DFT results

Compound; Space group; Case; Method; Remark; Magnetic moment per atom [Bohr magnetons per atom]
ordered VS1.5Se0.5; No. 156; -; r²SCAN+D3(BJ); -; 0.32
CdMn3Se2Te2; No. 160; at a pressure of 1 GPa; r2SCAN; not the ground state; 1.87